Computed values

With r²SCAN, we obtain for orthorhombic RhSn4(110) (Ccce, orthorhombic) (11.1 Å film) a surface energy of 0.71 J/m².
Calculations on tellurium on the antimony site (site 3 of 5) in trigonal Ga4Al2AsSb5 (P3m1, trigonal) (1 in 20) with HSE yield a calculated widest gap near the Fermi level of 0.299 eV and a calculated gap between filled and empty levels of 0.000 eV.
With HSE, we obtain for IrFe4Ru4 (I4/mmm) a net magnetic moment of 1.32 μB per atom.
With r²SCAN+D3(BJ)-ATM, we obtain for an isolated sheet of monoclinic AsS2 (C2, monoclinic) (2 layers) (remark: doubtful: the cells may differ in a second way, such as a distortion that only some of them made, so their differences needn't come from the stated change) an electron affinity of 3.56 eV.
Calculations on titanium on the niobium site (12-fold site) in monoclinic Nb2B3 (C2/c, monoclinic) (1 in 20) with HSE yield a density of states within about 0.4 eV of the Fermi level of 0.242 states/eV per atom.
With optPBE-vdW, we obtain for orthorhombic La3ZnO (Imma, orthorhombic) a density of states within about 0.4 eV of the Fermi level of 0.800 states/eV per atom.
Calculations on K6MnTe4 (P63mc) with HSE yield a calculated widest gap near the Fermi level of 2.347 eV, a calculated gap between filled and empty levels of 2.347 eV and a largest spin moment on one atom of 4.611 μB.
With r²SCAN+D3(BJ), we obtain for monoclinic Sc2S3(010) (C2/c, monoclinic) (10.8 Å film) an electron affinity of 4.13 eV.
Calculations on tetragonal Y5RhAu4(101) (P4/mmm, tetragonal) (10.3 Å film) with PET-OMAD-S (machine-learned potential) yield a surface energy of 1.24 J/m².
With GGA-PBEsol, we obtain for the neutral arsenic vacancy (4-fold site) in tetragonal CsZn4As3 (P4/mmm, tetragonal) (32-atom cell, from the pure elements) a formation energy of 1.83 eV.
With LDA, we obtain for cubic NiSbTe(001) (P2_13, cubic) (9.4 Å film) a work function of 4.70 eV.
Calculations on the neutral palladium vacancy (site 3 of 4) in tetragonal Pd9Cu2Bi (P4/mmm, tetragonal) (24-atom cell) with r²SCAN+D3(BJ) yield a density of states within about 0.4 eV of the Fermi level of 0.779 states/eV per atom.
With r²SCAN+D3(BJ), we obtain for an isolated sheet of triclinic HgVO3 (P-1, triclinic) (2 layers) an ionization potential of 7.86 eV.
Calculations on the (10-11) surface of LaYO3 (R-3) (9.8 Å film) with HSE yield a mean distance to the nearest neighbour of 2.190 Å, a distance between the film's outermost nuclei of 8.976 Å and a shortest distance between two atoms of 2.112 Å.
Calculations on the neutral platinum vacancy (site 2 of 3) in orthorhombic TaRh6Pt5 (Cmmm, orthorhombic) (36-atom cell, from the pure elements) with GGA-PBEsol yield a formation energy of 2.40 eV.
With PBEsol+DMFT, we obtain for cubic Mn3AuN (Pm-3m, cubic) (remark: not the ground state) a largest lasting moment of a d shell in the paramagnet of 3.531 μB and a largest instantaneous moment of a d shell of 3.699 μB.
Calculations on the neutral selenium vacancy (site 4 of 7) in triclinic Zr2Sn3S3Se7 (P1, triclinic) (30-atom cell, from the pure elements) with r²SCAN+D3(BJ) yield a formation energy of 1.26 eV.
With GGA-PBEsol, we obtain for a (001) slab of LaAuIn (about 12 Å thick (on the ordered crystal's own axes)) a lattice constant a of 4.775 Å, a lattice constant b of 7.587 Å, a mean distance to the nearest neighbour of 2.898 Å and a height between the outermost atoms of 11.06 Å.
With PET-OMat-S (machine-learned potential), we obtain for orthorhombic MnCo2(001) (Cmcm, orthorhombic) (5.8 Å film) a surface energy of 2.46 J/m².
With r²SCAN+rVV10, we obtain for tin on the vanadium site in monoclinic MgCo2V2O8 (C2/m, monoclinic) (1 in 4) a net spin moment of the cell of 13 μB and a largest spin moment on one atom of 2.806 μB.
With HSE, we obtain for silicon on the antimony site in rhombohedral In5NAs3Sb (R3m, rhombohedral) (1 in 4) (remark: doubtful) a density of states within about 0.4 eV of the Fermi level of 0.092 states/eV per atom.
Calculations on a (110) slab of Co2PtNi2 (about 7 Å thick (on the ordered crystal's own axes), with Al for the outermost Pt) with r²SCAN yield a work function of 4.61 eV.
Calculations on gold on the platinum site (next to 4 Pd and 8 Pt) in tetragonal MoPt6Pd (P4/mmm, tetragonal) (1 in 24) with GGA-PBEsol yield a density of states within about 0.4 eV of the Fermi level of 0.967 states/eV per atom.
With TASK, we obtain for cubic NiAlP(110) (F-43m, cubic) (15.4 Å film) a calculated band gap of 0.00 eV.
With PET-OMat-S (machine-learned potential), we obtain for rhombohedral Sc4Pt3Ga (R-3m, rhombohedral) a lowest optical phonon at the zone centre (negative if imaginary) of 26.46 cm⁻¹.
With GGA-PBEsol, we obtain for Bi3AsSe2 (C2/c) a formation energy of -0.14 eV per atom.
With GGA-PBEsol, we obtain for orthorhombic Nb3AsP2(100) (Fdd2, orthorhombic) (7.1 Å film) a mean distance to the nearest neighbour of 2.472 Å, a distance between the film's outermost nuclei of 6.304 Å and a shortest distance between two atoms of 2.377 Å.
Calculations on a neutral Bi-on-Pd antisite (site 3 of 5) in Pd12Zn3Bi (P4/mmm) (32-atom cell) with r²SCAN+SOC yield a density of states within about 0.4 eV of the Fermi level of 0.600 states/eV per atom.
Calculations on neutral antisite strontium on the bismuth sublattice in rhombohedral Sr3Bi2Se6 (R-3m, rhombohedral) (33-atom cell) with r²SCAN+D3(BJ) yield a mean outward shift of the defect site's first shell of neighbours of 0.116 Å and a largest shift of a host atom of 0.251 Å.
With HSE, we obtain for monoclinic Ni2AlSi2Ge (P2_1, monoclinic) a formation energy of -0.41 eV per atom.
With HSE, we obtain for B1 ThC(001) (10.6 Å film) a density of states within about 0.2 eV of the Fermi level of 0.188 states/eV per atom.
With r²SCAN, we obtain for the (110) surface of SrY3In2 (Pmc21) (4.7 Å film) a density of states within about 0.2 eV of the Fermi level of 1.050 states/eV per atom.